formula  space group  case  functional  remark  NH₃ dissociated-state energy with the fragments next to each other (r2SCAN meta-GGA) [eV]
vanadium aluminum carbide MAX phase (101̄0)  P6₃/mmc  -  DFT-r2SCAN  on (10−10), N next to V, H to Al and V  -1.00
Mo₁₂NiSi₃ (212)  Pmmm  -  DFT-r2SCAN  on (212), next to Mo and Ni  -2.21
Hf2AsP  P63/mmc  (10-10) surface  DFT-r2SCAN  on (10−10), next to Hf  -2.14
NaZr₃N₄ (021)  Cmmm  -  DFT-r2SCAN  on (021), N next to Zr, H to N  -0.60
Hf4NbN4  I4/m  (001) surface  DFT-r2SCAN  on (001), next to Hf  -2.40
Gd₃HgC (100)  Pm3̄m  -  DFT-r2SCAN  on the Gd2C side of (100), N next to Gd, H to C  -1.78
AgZn₂Al (101)  Pmm2  -  DFT-r2SCAN  on the ZnAl side of (101), N next to Al, H to Ag, Al and Zn  -0.05
Eu₂Zn₂As₃ (101̄)  C2/m  -  DFT-r2SCAN  on (10−1), N next to Eu, H to As  0.34
Ba2CuGa  R3m  (0001) surface  DFT-r2SCAN  on (0001), N next to Ba, H to Ba and Ga  -0.83
HfNi₆Si₄ (202̄1)  P6̄m2  -  DFT-r2SCAN  on the NiSi side of (20−21), next to Hf and Ni  -1.87
SrCu₃Ga₂ (100)  Cmcm  -  DFT-r2SCAN  on the SrCu side of (100), N next to Sr, H to Cu  -1.90
Mn₂VGe (110)  Fm3̄m  -  DFT-r2SCAN  on (110), next to Mn and V  -1.98
SrCuSn₃ (131)  Cmmm  -  DFT-r2SCAN  on (131), N next to Sr, H to Sn  0.24
Zr2Zn3Al  R-3m  (0001) surface  DFT-r2SCAN  on the Zr side of (0001), N next to Zr, H to Al and Zr  -1.38
ThFeCo₄ (101̄0)  P6̄m2  -  DFT-r2SCAN  on the ThCo side of (10−10), next to Co and Th  -2.20
Mg₇Sn₃O₂ (010)  Cmmm  -  DFT-r2SCAN  on (010), N next to Mg and Sn, H to Sn  -0.24
ScZr₂N₂ (103)  Immm  -  DFT-r2SCAN  on (103), nearest to Zr  -2.34
LiSr₂Ge₂ (201)  P4/mbm  -  DFT-r2SCAN  on (201), N next to Li and Sr, H to Ge  -1.36
FeAlSi (110)  I4mm  -  DFT-r2SCAN  on (110), N next to Al and Fe, H to Fe  -0.69
Zr₃Mn₄Ge₄ (121)  Immm  -  DFT-r2SCAN  on (121), next to Mn and Zr  -2.48
NbGe2  P6222  (11-21) surface  DFT-r2SCAN  on (11−21), N next to Nb, H to Ge and Nb  -0.64
LuCoGa (101)  Pnma  -  DFT-r2SCAN  on (101), next to Co and Lu  -2.52
lanthanum monogermanide (001)  Pnma  -  DFT-r2SCAN  on (001), N next to La, H to Ge  -1.23
ZrTiN2  P4/mmm  (110) surface  DFT-r2SCAN  on (110), N next to Zr, H to N  -0.27
Ba₂AlGe₂ (010)  Ibam  -  DFT-r2SCAN  on (010), N next to Ba, H to Ge  -0.56
NbCoSn  F-43m  (110) surface  DFT-r2SCAN  on (110), next to Co and Nb  -1.79
ZrCoSn (112̄1)  P6̄2m  -  DFT-r2SCAN  on the ZrCo side of (11−21), next to Co and Zr  -1.95
ZnGa3  Pm-3m  (111) surface  DFT-r2SCAN  on (111), next to Ga and Zn  -0.24
Fe3ZnC  R-3m  (10-11) surface  DFT-r2SCAN  on the FeZn side of (10−11), next to Fe and Zn  -1.26
HfTi2P  P42/n  (110) surface  DFT-r2SCAN  on (110), next to Hf and Ti  -3.16
CaCe2P3  P-3m1  (10-12) surface  DFT-r2SCAN  on (10−12), N next to Ce, H to P  0.06
Y₂Zn₇Al (112)  P4̄m2  -  DFT-r2SCAN  on (112), next to Y and Zn  -1.51